Calculated properties

According to PBE, P substituting for C in Hf4CN3 in Pm-3m (12.5% P) has a cell parameter a of 4.586 angstrom, an average bond length at the dopant site (6 nearest neighbors) of 2.433 angstrom and a ΔV/V (per-atom volumes) of 1.562 %.
At the PBEsol level, HfCaAs<sub>2</sub> in R-3m (under -0.5% of biaxial strain in the (0001) plane ({111} on the underlying cubic axes)) shows a cell parameter a of 3.868 angstrom and a unit cell dimension c of 20.25 angstrom.